When a single Ir adatom on single-layer MoS₂ with its in-plane lattice constant expanded by 1.5% in both directions is calculated with r2SCAN+rVV10, the distance to the nearest S atom (at its lowest site) is 2.22 Å, the height above the clean surface's outermost atom (at its lowest site) is 1.12 Å, the Bader charge (at its lowest site) is 0.20 e and the magnitude of its Hirshfeld spin moment (at its lowest site) is 0.59 μB.
We ran DLPNO-CCSD(T)/CBS//B3LYP-D4 plus ωB97M-V/SMD solvation with no outer waters on the reaction [As(H₃SiO₄)(OH)₂] + H₄SiO₄ ⇌ [As(H₃SiO₄)₂(OH)] + H₂O in aqueous solution (ligand, in any protonation state: silicate) (remark: not checked against measurements, and ωB97M-V/SMD's mean absolute error on binding constants is 9.3 log units) and found that its log10 of the equilibrium constant at 25 °C is -1.1.
We ran r2SCAN molecular dynamics on the recoil ejection of HfCl2 from the surface of monoclinic HfO₂ (1̄11) slab, initially bare and then modified by exchanging O for 2 Cl (0.8 per nm²) (one trajectory at a recoil energy of 17.1 eV, collective outward-normal kick to HfCl₂ including bridging ligands, 5 Hf-O and 3 Cl-Hf surface bonds, Hf 1.77 Å below the highest atom, 1.31 nm² cell, 0 K, departing species defined as the kicked atoms and any ligands hanging on them, excluding any that split off) (remark: may be off, as the trajectory didn't conserve energy well) and found that its force pulling the departing fragment back (at 15.32 fs) is 6.60 eV/Å, its force pulling the departing fragment back (at 31.73 fs) is 6.70 eV/Å, its force pulling the departing fragment back (at 49.63 fs) is 4.78 eV/Å, its force pulling the departing fragment back (at 70.63 fs) is 3.75 eV/Å, its force pulling the departing fragment back (at 94.74 fs) is 4.06 eV/Å and its force pulling the departing fragment back (at 125.02 fs) is 5.04 eV/Å.
We ran HSE06 ΔSCF on r2SCAN+rVV10 geometries on a C atom (in C16H41HfN4; bonded to 2 H, N and C; one of 8 alike) of reacted Hf(NEt2)4 (turned into C16H41HfN4 (with H from the slab, on O)) on α-cristobalite SiO₂(101) surface with 4.9 single silanol groups per nm² (at a coverage of 0.61/nm²) (remark: not checked against measurements; other products may be lower) and found that its core-level C 1s binding-energy shift (relative to C bonded to 2 H, N and C in gaseous Hf(NEt2)4, a mean over 8 such atoms) is -0.29 eV.